Calculated properties

According to r2SCAN meta-GGA, Mn2Co3Si [P-3m1] has a net transport spin polarization along the majority-spin direction of 100 %, a minimum directional plasma frequency of 3.36 eV, a maximum plasma frequency over all directions of 3.97 eV, a product of bulk resistivity and electron mean free path of 20.9 10⁻¹⁶ Ω m², a ρ × λ (best axis) of 17.3 10⁻¹⁶ Ω m² and a resistivity × electron MFP, worst axis of 23.4 10⁻¹⁶ Ω m².

At the r²SCAN+rVV10 level, the (11-20) face of CuPt-ordered GaInP2 shows an IP of 5.43 eV.

At the r²SCAN+rVV10 level, MnRh2Te4 [C2/m] shows an E_exf of 26.0 meV Å⁻².

According to DFT (PBEsol), the (110) face of B11 AuTi has a surface energy per unit area of 1.69 J m-2.

At the r²SCAN, against HSE06's band edges level, Si_i in orthorhombic aluminium fluoride [Cmcm, no. 63] shows a donor ionization energy of 3.81 eV, an acceptor CTL w.r.t. VBM of 8.71 eV and an ionization energy of the deepest defect level, measured from the nearer band edge of 4.89 eV.

According to HSE06 hybrid DFT, monoclinic Ba2SiSe4 [P21/m, no. 11] has a calculated Eg (direct) of 3.29 eV and a calculated band gap with SOC of 3.22 eV.

According to r2SCAN meta-GGA, hexagonal In2CoZr6 [P-62m, no. 189] has a compression modulus of 105 GPa.

At the r2SCAN meta-GGA level, the (130) face of orthorhombic NbTi2Si [Cmcm, no. 63] shows a workfunction of 4.32 eV.